Computed values

With the Bethe-Salpeter equation (on r²SCAN's bands), we obtain for Ba2AgF7 in No. 2 a Bethe-Salpeter binding energy Eb of the first singlet exciton of 2.070 eV, an energy of the first bright exciton relative to the lowest singlet exciton of 1000 meV, an E(first non-dark singlet) − E(S1) of 1000 meV, a total oscillator strength density of the lowest-lying bright exciton of 0.22 per nm³, a polarization-maximized oscillator strength of the lowest bright excitonic transition of 0.7 per nm³ and an E(S1) − E(T1) of 432.2 meV.

Calculations on SiCl2 in Pnma with the Bethe-Salpeter equation (on r²SCAN's bands) yield a Bethe-Salpeter binding energy Eb of the first singlet exciton of 1.105 eV, an energy of the first bright exciton relative to the lowest singlet exciton of 1 meV, a total oscillator strength density of the lowest-lying bright exciton of 1.61 per nm³ and an E(S1) − E(T1) of 230.0 meV.

With the Bethe-Salpeter equation (on r²SCAN's bands), we obtain for BaPb2Cl6 in No. 157 a Bethe-Salpeter binding energy Eb of the first singlet exciton of 0.423 eV, an energy of the first bright exciton relative to the lowest singlet exciton of 338 meV and an E(S1) − E(T1) of 228.4 meV.

Calculations on CsTa(PO4)2 in No. 12 (gap: G0W0) with the Bethe-Salpeter equation (on r²SCAN's bands) yield a Bethe-Salpeter binding energy Eb of the first singlet exciton of 1.455 eV, an energy of the first bright exciton relative to the lowest singlet exciton of 336 meV, an E(first non-dark singlet) − E(S1) of 295 meV, a total oscillator strength density of the lowest-lying bright exciton of 0.30 per nm³, a polarization-maximized oscillator strength of the lowest bright excitonic transition of 0.9 per nm³ and an E(S1) − E(T1) of 201.8 meV.

With the Bethe-Salpeter equation (on r²SCAN's bands), we obtain for K2TlCl3 in P4/mmm (gap: HSE06) a Bethe-Salpeter binding energy Eb of the first singlet exciton of 0.855 eV, an energy of the first bright exciton relative to the lowest singlet exciton of 0.000 meV, an E(first non-dark singlet) − E(S1) of 0.000 meV, a total oscillator strength density of the lowest-lying bright exciton of 5.26 per nm³, a polarization-maximized oscillator strength of the lowest bright excitonic transition of 7.9 per nm³ and an E(S1) − E(T1) of 372.9 meV.

With the Bethe-Salpeter equation (on r²SCAN's bands), we obtain for Rb2P2S6 in Immm a Bethe-Salpeter binding energy Eb of the first singlet exciton of 0.841 eV, an energy of the first bright exciton relative to the lowest singlet exciton of 715 meV, a total oscillator strength density of the lowest-lying bright exciton of 0.28 per nm³, a polarization-maximized oscillator strength of the lowest bright excitonic transition of 0.8 per nm³ and an E(S1) − E(T1) of 177.3 meV.

With the Bethe-Salpeter equation (on r²SCAN's bands), we obtain for Na6HSe2F in No. 225 a Bethe-Salpeter binding energy Eb of the first singlet exciton of 0.868 eV, an energy of the first bright exciton relative to the lowest singlet exciton of 0.000 meV, an E(first non-dark singlet) − E(S1) of 0.000 meV, a total oscillator strength density of the lowest-lying bright exciton of 13.02 per nm³, a polarization-maximized oscillator strength of the lowest bright excitonic transition of 13.0 per nm³ and an E(S1) − E(T1) of 228.5 meV.

Calculations on cubic antiperovskite Na3HSe with the Bethe-Salpeter equation (on r²SCAN's bands) yield a Bethe-Salpeter binding energy Eb of the first singlet exciton of 0.526 eV, an energy of the first bright exciton relative to the lowest singlet exciton of 0.000 meV, a total oscillator strength density of the lowest-lying bright exciton of 14.86 per nm³ and a polarization-maximized oscillator strength of the lowest bright excitonic transition of 14.9 per nm³.

Calculations on BiTaO4 in No. 15 with the Bethe-Salpeter equation (on r²SCAN's bands) yield a Bethe-Salpeter binding energy Eb of the first singlet exciton of 0.312 eV, an energy of the first bright exciton relative to the lowest singlet exciton of 0.000 meV and a total oscillator strength density of the lowest-lying bright exciton of 2.98 per nm³.

Calculations on Hg3Al2S2Br4 in No. 2 with the Bethe-Salpeter equation (on r²SCAN's bands) yield a Bethe-Salpeter binding energy Eb of the first singlet exciton of 0.441 eV, an energy of the first bright exciton relative to the lowest singlet exciton of 0.000 meV, an E(first non-dark singlet) − E(S1) of 0.000 meV, a total oscillator strength density of the lowest-lying bright exciton of 5.81 per nm³, a polarization-maximized oscillator strength of the lowest bright excitonic transition of 17.4 per nm³ and an E(S1) − E(T1) of 613.5 meV.

With the Bethe-Salpeter equation (on r²SCAN's bands), we obtain for CsH in Cmcm a Bethe-Salpeter binding energy Eb of the first singlet exciton of 0.527 eV, an energy of the first bright exciton relative to the lowest singlet exciton of 24 meV, a total oscillator strength density of the lowest-lying bright exciton of 1.49 per nm³, a polarization-maximized oscillator strength of the lowest bright excitonic transition of 4.5 per nm³ and an E(S1) − E(T1) of 218.4 meV.

Calculations on Hg3SiO2F6 in P-3m1 with the Bethe-Salpeter equation (on r²SCAN's bands) yield a Bethe-Salpeter binding energy Eb of the first singlet exciton of 0.915 eV, an energy of the first bright exciton relative to the lowest singlet exciton of 820 meV and an E(S1) − E(T1) of 395.7 meV.

With the Bethe-Salpeter equation (on r²SCAN's bands), we obtain for Li2GaAlO4 in Pc a Bethe-Salpeter binding energy Eb of the first singlet exciton of 0.679 eV, an energy of the first bright exciton relative to the lowest singlet exciton of 0.000 meV, an E(first non-dark singlet) − E(S1) of 0.000 meV, a total oscillator strength density of the lowest-lying bright exciton of 1.95 per nm³, a polarization-maximized oscillator strength of the lowest bright excitonic transition of 5.8 per nm³ and an E(S1) − E(T1) of 177.1 meV.

Calculations on KCaH3 in Pnma with the Bethe-Salpeter equation (on r²SCAN's bands) yield a Bethe-Salpeter binding energy Eb of the first singlet exciton of 1.112 eV, an energy of the first bright exciton relative to the lowest singlet exciton of 223 meV, an E(first non-dark singlet) − E(S1) of 88 meV, a total oscillator strength density of the lowest-lying bright exciton of 2.92 per nm³, a polarization-maximized oscillator strength of the lowest bright excitonic transition of 8.8 per nm³ and an E(S1) − E(T1) of 294.0 meV.

Calculations on Hg3SO4 in No. 5 with the Bethe-Salpeter equation (on r²SCAN's bands) yield a Bethe-Salpeter binding energy Eb of the first singlet exciton of 0.487 eV, an energy of the first bright exciton relative to the lowest singlet exciton of 0.000 meV, a total oscillator strength density of the lowest-lying bright exciton of 9.15 per nm³, a polarization-maximized oscillator strength of the lowest bright excitonic transition of 27.5 per nm³ and an E(S1) − E(T1) of 368.0 meV.

With the Bethe-Salpeter equation (on r²SCAN's bands), we obtain for TlClO3 in R3m (gap: G0W0) a Bethe-Salpeter binding energy Eb of the first singlet exciton of 1.209 eV, an energy of the first bright exciton relative to the lowest singlet exciton of 278 meV, an E(first non-dark singlet) − E(S1) of 0.000 meV, a total oscillator strength density of the lowest-lying bright exciton of 2.79 per nm³, a polarization-maximized oscillator strength of the lowest bright excitonic transition of 8.4 per nm³ and an E(S1) − E(T1) of 949.0 meV.

With the Bethe-Salpeter equation (on r²SCAN's bands), we obtain for AgNbO2F2 in No. 7 a Bethe-Salpeter binding energy Eb of the first singlet exciton of 0.987 eV, an E(first non-dark singlet) − E(S1) of 0.000 meV and an E(S1) − E(T1) of 111.8 meV.

With the Bethe-Salpeter equation (on r²SCAN's bands), we obtain for HgHSO4 in No. 14 a Bethe-Salpeter binding energy Eb of the first singlet exciton of 1.100 eV, an energy of the first bright exciton relative to the lowest singlet exciton of 0.000 meV, an E(first non-dark singlet) − E(S1) of 0.000 meV, a total oscillator strength density of the lowest-lying bright exciton of 0.32 per nm³, a polarization-maximized oscillator strength of the lowest bright excitonic transition of 1.0 per nm³ and an E(S1) − E(T1) of 1005.5 meV.

With the Bethe-Salpeter equation (on r²SCAN's bands), we obtain for SnBO2F in No. 5 a Bethe-Salpeter binding energy Eb of the first singlet exciton of 0.924 eV, an energy of the first bright exciton relative to the lowest singlet exciton of 361 meV, a total oscillator strength density of the lowest-lying bright exciton of 0.68 per nm³, a polarization-maximized oscillator strength of the lowest bright excitonic transition of 2.0 per nm³ and an E(S1) − E(T1) of 587.2 meV.

Calculations on NaLi3TiO4 in No. 87 (gap: G0W0) with the Bethe-Salpeter equation (on r²SCAN's bands) yield a Bethe-Salpeter binding energy Eb of the first singlet exciton of 2.378 eV, an energy of the first bright exciton relative to the lowest singlet exciton of 255 meV, an E(first non-dark singlet) − E(S1) of 7 meV, a total oscillator strength density of the lowest-lying bright exciton of 0.36 per nm³, a polarization-maximized oscillator strength of the lowest bright excitonic transition of 0.5 per nm³ and an E(S1) − E(T1) of 315.4 meV.

With the Bethe-Salpeter equation (on r²SCAN's bands), we obtain for In2Al2Si3O10 in No. 43 (gap: G0W0) a Bethe-Salpeter binding energy Eb of the first singlet exciton of 1.126 eV, an energy of the first bright exciton relative to the lowest singlet exciton of 0.000 meV, an E(first non-dark singlet) − E(S1) of 0.000 meV, a total oscillator strength density of the lowest-lying bright exciton of 2.73 per nm³, a polarization-maximized oscillator strength of the lowest bright excitonic transition of 8.2 per nm³ and an E(S1) − E(T1) of 1136.0 meV.

Calculations on antifluorite Li2S in Fm-3m with the Bethe-Salpeter equation (on r²SCAN's bands) yield a Bethe-Salpeter binding energy Eb of the first singlet exciton of 0.481 eV, an energy of the first bright exciton relative to the lowest singlet exciton of 0.000 meV, an E(first non-dark singlet) − E(S1) of 0.000 meV, a total oscillator strength density of the lowest-lying bright exciton of 18.54 per nm³ and a polarization-maximized oscillator strength of the lowest bright excitonic transition of 18.5 per nm³.

With the Bethe-Salpeter equation (on r²SCAN's bands), we obtain for HBO2 in P21 (gap: G0W0) a Bethe-Salpeter binding energy Eb of the first singlet exciton of 0.907 eV, an energy of the first bright exciton relative to the lowest singlet exciton of 0.000 meV, an E(first non-dark singlet) − E(S1) of 0.000 meV, a total oscillator strength density of the lowest-lying bright exciton of 0.58 per nm³, a polarization-maximized oscillator strength of the lowest bright excitonic transition of 1.7 per nm³ and an E(S1) − E(T1) of 139.9 meV.

With the Bethe-Salpeter equation (on r²SCAN's bands), we obtain for PSCl in Cmce a Bethe-Salpeter binding energy Eb of the first singlet exciton of 0.637 eV, an energy of the first bright exciton relative to the lowest singlet exciton of 339 meV, a total oscillator strength density of the lowest-lying bright exciton of 1.70 per nm³, a polarization-maximized oscillator strength of the lowest bright excitonic transition of 5.1 per nm³ and an E(S1) − E(T1) of 539.6 meV.

Calculations on ilmenite-type NaNbO3 in R-3 (gap: HSE06) with the Bethe-Salpeter equation (on r²SCAN's bands) yield a Bethe-Salpeter binding energy Eb of the first singlet exciton of 1.404 eV, an energy of the first bright exciton relative to the lowest singlet exciton of 148 meV, an E(first non-dark singlet) − E(S1) of 36 meV, a total oscillator strength density of the lowest-lying bright exciton of 0.47 per nm³, a polarization-maximized oscillator strength of the lowest bright excitonic transition of 0.7 per nm³ and an E(S1) − E(T1) of 236.8 meV.

Calculations on RbLiSO4 in I-4 (gap: G0W0) with the Bethe-Salpeter equation (on r²SCAN's bands) yield a Bethe-Salpeter binding energy Eb of the first singlet exciton of 1.523 eV, an E(first non-dark singlet) − E(S1) of 779 meV and an E(S1) − E(T1) of 199.3 meV.

Calculations on RbAs2F7 in C2 (gap: G0W0) with the Bethe-Salpeter equation (on r²SCAN's bands) yield a Bethe-Salpeter binding energy Eb of the first singlet exciton of 2.113 eV, an energy of the first bright exciton relative to the lowest singlet exciton of 0.000 meV, an E(first non-dark singlet) − E(S1) of 0.000 meV, a total oscillator strength density of the lowest-lying bright exciton of 1.80 per nm³, a polarization-maximized oscillator strength of the lowest bright excitonic transition of 5.4 per nm³ and an E(S1) − E(T1) of 1549.4 meV.

With the Bethe-Salpeter equation (on r²SCAN's bands), we obtain for Sr8Al12O21Te2 in Pm (gap: HSE06) a Bethe-Salpeter binding energy Eb of the first singlet exciton of 0.931 eV, a total oscillator strength density of the lowest-lying bright exciton of 0.63 per nm³, a polarization-maximized oscillator strength of the lowest bright excitonic transition of 1.9 per nm³ and an E(S1) − E(T1) of 643.4 meV.

With the Bethe-Salpeter equation (on r²SCAN's bands), we obtain for LuSBr in No. 59 a Bethe-Salpeter binding energy Eb of the first singlet exciton of 0.306 eV, an E(first non-dark singlet) − E(S1) of 306 meV and an E(S1) − E(T1) of 58.8 meV.

With the Bethe-Salpeter equation (on r²SCAN's bands), we obtain for RbGe3TaO9 in No. 188 (gap: G0W0) a Bethe-Salpeter binding energy Eb of the first singlet exciton of 1.307 eV, an energy of the first bright exciton relative to the lowest singlet exciton of 0.000 meV, an E(first non-dark singlet) − E(S1) of 0.000 meV, a total oscillator strength density of the lowest-lying bright exciton of 0.37 per nm³, a polarization-maximized oscillator strength of the lowest bright excitonic transition of 1.1 per nm³ and an E(S1) − E(T1) of 282.8 meV.

Calculations on NaSr4B3N6 in No. 229 (gap: G0W0) with the Bethe-Salpeter equation (on r²SCAN's bands) yield a Bethe-Salpeter binding energy Eb of the first singlet exciton of 0.632 eV and an E(S1) − E(T1) of 131.8 meV.

With the Bethe-Salpeter equation (on r²SCAN's bands), we obtain for GaAsP2O8 in P1 a Bethe-Salpeter binding energy Eb of the first singlet exciton of 1.309 eV, an energy of the first bright exciton relative to the lowest singlet exciton of 0.000 meV, an E(first non-dark singlet) − E(S1) of 0.000 meV, a total oscillator strength density of the lowest-lying bright exciton of 0.22 per nm³, a polarization-maximized oscillator strength of the lowest bright excitonic transition of 0.7 per nm³ and an E(S1) − E(T1) of 1166.2 meV.